Simulation summary

Formula & Case & Theory & Remark & Average shift in the center of gravity of the O K-edge absorption spectrum relative to the same atom without the defect (28 sites) [eV] & Shift of the intensity-weighted mean energy of the oxygen K-edge absorption from the same atom's defect-free value, minimum over 28 sites [eV] & Change in centroid energy of an atom's O K-edge absorption on introducing the defect, highest of 28 sites [eV] & 1σ width of the distribution of O K-edge absorption centroid shifts over 28 sites [eV] & Average shift in the center of gravity of the O K-edge absorption relative to the same atom without the defect (3 sites with 2 In and 1 Zn nearest neighbors) [eV] & Site-matched ΔE$_c$ of the O K edge relative to the pristine host, averaged over 3 sites bonded to 4 In [eV] \\
\hline
amorphous In-Ga-Zn oxide (In:Ga:Zn = 5:1:6) & O atom (of those within 4 Å) whose 1s level changes most at an O vacancy (charge +2) & r2SCAN with half a core hole & such values missed their lab check; a learned potential made the glass; some sites aren't minima in HSE06; some sites include a lasting rearrangement of the glass & -0.17 & -0.69 & 0.28 & 0.26 & -0.27 & -0.15 \\